According to RPBE//r2SCAN+rVV10, GaN(0001) with 75% of the surface Ga atoms terminated by OH and 25% by H2O, after replacement of 5.7 OH/nm² with F (cell area 1.05 nm²) (remark: the polar slab has an unscreened field; the starting surface has a lower form) has a vacuum level offset between the modified and unmodified surfaces (modified minus unmodified), referenced to the bulk-like region of the slab of 1.01 eV.

At the RPBE//r2SCAN+rVV10 level, the hydroxylated monoclinic HfO2(-111) surface bearing 2.3 terminal OH/nm² and 2.3 bridging OH/nm², after 3.1 OH/nm² were substituted by Cl (cell area 1.31 nm²) shows a vacuum level offset between the modified and unmodified surfaces (modified minus unmodified), referenced to the bulk-like region of the slab of 0.59 eV.

According to r2SCAN+rVV10, rearranged NH2/NH-terminated amorphous Si3N4 after replacement of 3.4 NH2/nm² with F (cell area 1.16 nm²) (remark: one patch of a glass that a learned potential made) has a vacuum level offset between the modified and unmodified surfaces (modified minus unmodified), referenced to the bulk-like region of the slab of 1.34 eV.

According to rev-vdW-DF2//r2SCAN+rVV10, reconstructed fluorinated β-Ga2O3(010) with terminal and bridging F after adsorption of 5.8 HF/nm² (cell area 1.37 nm²) (remark: a rebuilt layer, which a real surface needn't reach) has a vacuum level offset between the modified and unmodified surfaces (modified minus unmodified), referenced to the bulk-like region of the slab of -1.76 eV.

According to r2SCAN+rVV10, originally adsorbate-free Ge(100) with buckled dimer rows in p(2×2) order, with 12.5 Cl nm⁻² added by adsorption (cell area 1.28 nm²) (remark: a rebuilt layer, which a real surface needn't reach; this method missed its lab check on level shifts) has a vacuum level offset between the modified and unmodified surfaces (modified minus unmodified), referenced to the bulk-like region of the slab of 1.54 eV.

According to HSE06//r2SCAN+rVV10, H-saturated Si(111) (one H bonded to each top Si atom) after 0.9 HCl per nm² have been adsorbed (cell area 1.15 nm²) (remark: a rebuilt layer, which a real surface needn't reach; r2SCAN+rVV10 missed its lab check on level shifts) has a vacuum level offset between the modified and unmodified surfaces (modified minus unmodified), referenced to the bulk-like region of the slab of 0.34 eV.

According to RPBE//r2SCAN+rVV10, HF-adsorbed MgO(100) (surface density 2.8 HF nm⁻², no preadsorbed species) (cell area 1.41 nm²) (remark: a rebuilt layer, which a real surface needn't reach) has a vacuum level offset between the modified and unmodified surfaces (modified minus unmodified), referenced to the bulk-like region of the slab of 0.64 eV.

According to HSE06//r2SCAN+rVV10, a rearranged form of fluorinated rutile TiO2(110), with terminal F and bridging F, after replacing 5.2 O per nm² by 2 F each (1.15 nm² cell) (remark: a rebuilt layer, which a real surface needn't reach; sensitive to the slab's thickness) has a vacuum level offset between the modified and unmodified surfaces (modified minus unmodified), referenced to the bulk-like region of the slab of 0.44 eV.

According to rev-vdW-DF2//r2SCAN+rVV10, an initially bare α-Al2O3(0001) slab carrying 7.3 adsorbed HF per nm² (cell area 1.37 nm²) (remark: a rebuilt layer, which a real surface needn't reach) has a vacuum level offset between the modified and unmodified surfaces (modified minus unmodified), referenced to the bulk-like region of the slab of 1.38 eV.

According to RPBE//r2SCAN+rVV10, Cl/InP(110) with 5.4 Cl atoms nm⁻² adsorbed on the originally clean surface (cell area 1.47 nm²) (remark: a rebuilt layer, which a real surface needn't reach; r2SCAN+rVV10 missed its lab check on level shifts) has a vacuum level offset between the modified and unmodified surfaces (modified minus unmodified), referenced to the bulk-like region of the slab of 1.50 eV.

At the rev-vdW-DF2//r2SCAN+rVV10 level, the hydroxylated (0001) surface of wurtzite ZnO with 5.6 nm⁻² bridging OH, after F-for-OH exchange of 1.8 nm⁻² (cell area 1.08 nm²) (remark: the polar slab has an unscreened field) shows a vacuum level offset between the modified and unmodified surfaces (modified minus unmodified), referenced to the bulk-like region of the slab of 0.80 eV.

According to HSE06//r2SCAN+rVV10, AlN(0001) with 75% of the surface Al atoms terminated by NH2 and 25% by NH3, after replacement of 1.0 NH2/nm² with Br (cell area 1.00 nm²) (remark: the polar slab has an unscreened field) has a vacuum level offset between the modified and unmodified surfaces (modified minus unmodified), referenced to the bulk-like region of the slab of 0.61 eV.

According to RPBE//r2SCAN+rVV10, Si0.5Ge0.5(100)-(2×1), initially with one H on each dimer atom, in which 0.8 H per nm² have been swapped for F (cell area 1.23 nm²) (remark: one random arrangement of the alloy; r2SCAN+rVV10 missed its lab check on level shifts) has a vacuum level offset between the modified and unmodified surfaces (modified minus unmodified), referenced to the bulk-like region of the slab of 0.16 eV.

According to r2SCAN+rVV10, OH-covered m-ZrO2(-111) with 4.5 nm⁻² bridge-bonded OH, after one-for-one Cl-for-OH exchange of 1.5 OH nm⁻² (cell area 1.33 nm²) has a vacuum level offset between the modified and unmodified surfaces (modified minus unmodified), referenced to the bulk-like region of the slab of 0.57 eV.

At the HSE06//r2SCAN+rVV10 level, initially clean bixbyite In2O3(111) after adsorption of 10.1 HBr/nm² (cell area 1.78 nm²) (remark: a rebuilt layer, which a real surface needn't reach) shows a vacuum level offset between the modified and unmodified surfaces (modified minus unmodified), referenced to the bulk-like region of the slab of 1.79 eV.

According to rev-vdW-DF2//r2SCAN+rVV10, OH-terminated α-quartz SiO2(0001) (9.7 geminal OH per nm²) after uptake of 1.4 HF per nm² (cell area 1.44 nm²) has a vacuum level offset between the modified and unmodified surfaces (modified minus unmodified), referenced to the bulk-like region of the slab of -0.34 eV.